Calculated properties

Q: What does RPBE//rev-vdW-DF2 give for the surface reaction BH3(ads) + Cl(ads) → BH2(ads) + HCl(ads) on Rh(111) bearing 6.0 preadsorbed Cl per nm² (1.01 nm² cell) (remark: the barrier may be too high, as the path starts above the reactants' lowest state; the layer rearranges into a higher form than its reference, and a lower one may exist; only an estimate, as no saddle converged; the clean surface's value is doubtful)?
A: The TS energy shift, covered minus clean surface, gas-referenced is 1.16 eV.

Q: What does DFT-PBEsol give for AlN (wurtzite), Nd content 16.7% of cation sites (stress-free, one quasi-random Al40Nd8N48 cell) (remark: not checked against measurements)?
A: The lattice parameter a is 3.244 Å and the cell length c is 5.149 Å.

Q: What does LAK on r2SCAN geometries give for a Ga atom (neighbours O at 1.83, 1.84 and 1.88 Å; nearest metal Zn at 2.89 Å; 1.74 Å from the defect) at an O vacancy (charge +1; the missing O was bonded to 1 In, 1 Ga and 1 Zn; nearest metals Ga at 1.7 Å, In at 1.9 Å, Zn at 2.0 Å, Ga at 3.2 Å and Zn at 3.5 Å) in amorphous 2:1:1 indium-gallium-zinc oxide (remark: a learned potential made the glass; this form is never the stable one in HSE06)?
A: The s contribution to the local spin moment in the PAW sphere is 0.038 electrons, the p-projected spin density integrated over the atomic PAW sphere is 0.054 electrons and the d-orbital spin population in the atom's PAW sphere is 0.012 electrons.

Task: estimate the r2SCAN with HSE06 band edges result for the point defect Zn_i in ceria (cerium dioxide) (space group #225) (in the growth that favours it most, with chemical potentials relative to the elements of 0 eV for Zn) (remark: a lower state may be missing; not checked against measurements).
Answer: charge-state +2 formation energy (E_F at the VB maximum) -3.09 eV and midgap formation energy 0.54 eV

Q: What does CCSD(T)//PBE0-D3(BJ) give for the gas-phase reaction MoCp(allyl)(CO)2 + H2 → Mo(allyl)H(CO)2 + CpH (remark: not checked against measurements)?
A: The ΔH_298K for the reaction is 302.3 kJ mol⁻¹.

Q: What does PBE0-D3(BJ) give for the gas-phase reaction SiCl2(C2H4) → SiCl2 + C2H4?
A: The R(Si-C_LG) in the reactant, LG = leaving group is 1.812 Å, the Σ(Wiberg-Mayer bond orders) to the leaving ligand is 1.74, the net Bader charge on the leaving group in the reactant is -1.27 e and the D_e (frozen fragment geometries) is 335 kJ mol⁻¹.

Q: What does DFT-r2SCAN give for an O atom (bonded to 1 In and 2 Ga; 2.53 Å from the defect) at interstitial H (charge -1; as a hydroxyl; nearest metals Ga at 2.5 Å, Ga at 2.6 Å, Ga at 2.6 Å, In at 2.9 Å and In at 2.9 Å) in amorphous 2:3:1 indium-gallium-zinc oxide (remark: such values missed their lab check; a learned potential made the glass; it may ionize in a larger cell; metals trap two of the electrons, and in HSE06 such forms are almost never as stable as charge +1)?
A: The ¹⁷O quadrupole coupling C_Q (eQV_zz/h) is 4.76 MHz and the electric-field-gradient (EFG) asymmetry η is 0.70.

Q: What does r2SCAN + harmonic transition-state theory give for HfO2/Si(001) interface with a nearby oxygen vacancy (1.1 Å into the amorphous HfO2 from interface 1, the upper (001) face of Si against HfO2, total charge +1, reaction: H in the O vacancy → the vacancy + H on a nearby anion) (remark: one path at one site in one model; only H's modes are counted; no tunnelling; not checked against measurements)?
A: The k_H/k_D for the forward reaction at 125 °C is 1.9 and the k_H/k_D for the forward reaction at 400 °C is 1.6.

Task: estimate the transition-state theory on ωB97M-V//r2SCAN+rVV10 result for the reaction C4H9O2* + H* → C4H10O2 at a full inhibitor layer of butanal (bound by butanal + H* → C4H9O*; 3.0 per nm²) on hydroxylated monoclinic ZrO2(-111), with 4.5 bridging OH per nm² (1.33 nm² cell) (remark: r2SCAN+rVV10 missed its lab check on layers' densities and losses; the reference surface relaxed to a lower form).
Answer: Arrhenius activation energy E_a,f of the forward step, T = 250 °C 1.04 eV, log10 of the forward reaction rate constant in s⁻¹, T = 250 °C 2.3, log k_b (base 10, backward reaction, s⁻¹) at 250 °C 10.7, E_A (Arrhenius) for volatile product desorption at 250 °C 1.82 eV and log10 k_des (k_des in s⁻¹) for the gaseous product at 250 °C 1.2

Task: estimate the DFT-r2SCAN result for bcc W(100) under a thin melt-quenched Ta layer (layer of 30 atoms per nm², mean of 2 samples, 161 Å² surface cell) (remark: not checked against measurements; a learned potential made the layer; the bare face reconstructs in this cell; so thin a layer can crystallize, which makes the result depend on the cell; the samples are probably one ordered structure).
Answer: share of surface-reflected electrons that conserve k∥ 1 and share of reflected electrons that change band 0.33

Task: estimate the DFT-r2SCAN result for interstitial Al in Al3Ni (space group Pnma) (in an open site, not as a dumbbell, lowest such form found).
Answer: Ω_rel (supercell size: 128 sites) 15.6 Å³

Task: estimate the r2SCAN with semicore states result for an O atom (bonded to 1 In, 1 Ga and 1 Zn at 1.83 to 2.08 Å) in InGaZnO4 quenched into the amorphous state at 3 K ps⁻¹ (defect-free, quenched sample 2) (remark: such values missed their lab check; a learned potential made the glass).
Answer: ¹⁷O quadrupole coupling C_Q (eQV_zz/h) 4.56 MHz

Task: estimate the DFT-r2SCAN result for the B_Si-v_C associate in 4H-silicon carbide (on the hexagonal site of C and the quasi-cubic site of Si, net spin 0 μB at charge +1 and 1 μB at charge 0, in a metastable form at charge +1) (remark: such values missed their lab check).
Answer: emission linewidth at 0 K for electron capture by the +1 charge state 0.33 eV and PL FWHM (0 K, hole capture, initial charge 0) 0.38 eV

Q: What does LC-ωPBE-D3(BJ)/SMD//B3LYP-D4 give for the aqueous cleavage of the Ti-O bond of Ti(OH)3-OTi(OH)3 (a cluster model of TiO2) by F⁻ (3 further explicit waters, etchant at 1 mol/L, a path on which the metal first binds the new group) (remark: this method missed its lab check; the change with temperature is unreliable; the metal has fewer neighbors than in many solids, so may react far more easily than its film; the metal may hold too few waters; ωB97M-V's barriers on metals are below measured ones; forms with a further bridge, which can be much lower, were left out)?
A: The log₁₀(k_TST/s⁻¹) per bond (80 °C, [etchant] = 1 M) is 5.8.

Task: estimate the B3LYP-D4/C-PCM result for the second intermediate formed during Si–N scission of Si(NH2)2F-NHSiH3 (Si3N4 cluster model) by aqueous HF (1 further explicit water, etchant at 1 mol/L, associative path; at this point: adduct).
Answer: r(Si–N_leaving) 2.058 Å

Task: estimate the transition-state theory on optB88-vdW//r2SCAN+rVV10 result for the reaction [C2H5O]* + Mo(PhEt)2 → [C2H5O]Mo(PhEt)* + PhEt (Mo(PhEt)2 = bis(ethylbenzene)molybdenum) at a full inhibitor layer of ethanol (bound by EtOH + OH* → C2H5O* + H2O; 5.4 per nm²), less one molecule per cell, on amorphous Al2O3 with 7.2 OH per nm² (1.11 nm² cell, gas at 10 Pa) (remark: not checked against measurements; crowded by its periodic images; from a constrained structure, not a true saddle; one patch of a glass that a learned potential made; the slab has a lower form; the top may be a constrained point on the way into the layer; with estimated vibrations).
Answer: activation energy for reaction out of the adsorbed state from the Arrhenius equation at 250 °C 3.04 eV and log10 of the rate constant from the adsorbed state in s⁻¹ at 250 °C -17.1